## ZrTi3O8 in Cm, +3% biaxial strain in the (010) plane
PBEsol results
hole conductivity effective mass (directional harmonic mean): 2.291 mₑ
E$_{strain}$: 16.32 meV per atom
half-trace of the in-plane stress tensor (compression negative): 6.958 GPa

## Ca2BiTaO6 in I4/m
PBE results
hole conductivity effective mass (directional harmonic mean): 0.488 mₑ

## thortveitite-type Mg$_{2}$As$_{2}$O$_{7}$ in C2/m, No. 12
WC results
remark: doubtful
hole conductivity effective mass (directional harmonic mean): 1.353 mₑ

## ordered Sc$_{0.75}$In$_{0.25}$N in Pm$\bar{3}$m, No. 221, -1.6% equibiaxial strain in (001)
WC results
remark: doubtful: the gap is so narrow that the bands may be inverted
hole conductivity effective mass (directional harmonic mean): 0.517 mₑ

## ordered Ga$_{0.25}$Al$_{0.75}$N in Cm, No. 8, +1% equibiaxial strain in (001)
PBE+D3 results
hole conductivity effective mass (directional harmonic mean): 0.687 mₑ
E$_{strain}$: 2.456 meV per atom
half-trace of the in-plane stress tensor (compression negative): 3.651 GPa

## AgInI$_{2}$, 2D slab, +1.6% uniaxial strain along the shortest lattice vector, other dimensions fixed
PBE results
remark: doubtful
hole conductivity effective mass (directional harmonic mean): 0.936 mₑ

## SrScCuS3 in Cmcm
r²SCAN+rVV10 results
hole conductivity effective mass (directional harmonic mean): 0.629 mₑ

## ordered Hf$_{0.25}$Zr$_{0.75}$S$_{2}$ in I$\bar{4}$2m, No. 121, external pressure of 0.5 GPa
GFN1-xTB (tight binding) results
hole conductivity effective mass (directional harmonic mean): 1.035 mₑ

## KYTi$_{2}$O$_{6}$ in Amm2, No. 38
r2SCAN results
hole conductivity effective mass (directional harmonic mean): 1.314 mₑ

## ordered In$_{0.5}$Ga$_{0.25}$Al$_{0.25}$As$_{0.5}$P$_{0.5}$ in Pmm2, No. 25, +4.5% [100]/[010] shear strain
PBE+D3(BJ) results
hole conductivity effective mass (directional harmonic mean): 0.165 mₑ

## ordered Sn$_{0.5}$Ge$_{0.25}$Si$_{0.25}$O$_{2}$ in Cmm2, No. 35
PBEsol results
hole conductivity effective mass (directional harmonic mean): 1.474 mₑ
G$_{Hill}$: 116.6 GPa
E$_{VRH}$: 296.9 GPa
VRH Poisson's ratio: 0.273
polycrystalline longitudinal sound velocity: 7.734 km s⁻¹

## CuBr, sheet, on the lattice of CuI
LDA results
hole conductivity effective mass (directional harmonic mean): 1.513 mₑ

## ordered Ga$_{0.75}$Al$_{0.25}$Sb in Pmm2, No. 25, +1.5% axial strain along [010] at fixed cross-section
mBJ results
hole conductivity effective mass (directional harmonic mean): 0.137 mₑ

## Ca$_{4}$HfN$_{4}$ in P$\bar{1}$, No. 2, (100)-plane biaxial strain: +2%, cell clamped out of plane
r2SCAN results
hole conductivity effective mass (directional harmonic mean): 2.226 mₑ
E$_{strain}$: 8.656 meV per atom
half-trace of the in-plane stress tensor (compression negative): 4.189 GPa

## Mg3Cd2Zn3Te8 in Cmm2
GLLB-SC results
hole conductivity effective mass (directional harmonic mean): 0.329 mₑ

## In$_{6}$AlP$_{4}$As$_{3}$ in R3m, No. 160
r2SCAN results
hole conductivity effective mass (directional harmonic mean): 0.163 mₑ

## cubic AlF$_{3}$, +1% equibiaxial strain in (001)
r²SCAN+D3(BJ) results
remark: doubtful
hole conductivity effective mass (directional harmonic mean): 2.329 mₑ

## Cs$_{2}$In$_{2}$Br$_{3}$F$_{3}$ in R3m, No. 160
LDA results
hole conductivity effective mass (directional harmonic mean): 1.238 mₑ

## ordered Hf$_{0.5}$Zr$_{0.5}$Si$_{0.5}$Ge$_{0.5}$O$_{4}$ in Imm2, No. 44
PBE results
hole conductivity effective mass (directional harmonic mean): 1.665 mₑ

## Ga$_{5}$Al$_{2}$N$_{7}$ in R$\bar{3}$m, No. 166
PBE results
hole conductivity effective mass (directional harmonic mean): 0.738 mₑ

## ordered WS$_{1.25}$Te$_{0.75}$ in Pm, No. 6, external pressure of 4 GPa
PBE+D3(BJ) results
hole conductivity effective mass (directional harmonic mean): 1.063 mₑ

## KAu$_{3}$S$_{2}$ in C2/m, No. 12, uniaxial strain ε = +0.75% along [001]
r2SCAN results
remark: doubtful
hole conductivity effective mass (directional harmonic mean): 0.365 mₑ

## ordered In$_{0.25}$Al$_{0.75}$N in Cm, No. 8, uniaxial strain ε = +1% along [001]
PBE+D3(BJ) results
remark: doubtful
hole conductivity effective mass (directional harmonic mean): 0.785 mₑ

## ordered Na$_{0.25}$Li$_{0.75}$H$_{2}$N in C2, No. 5
PBE results
hole conductivity effective mass (directional harmonic mean): 2.865 mₑ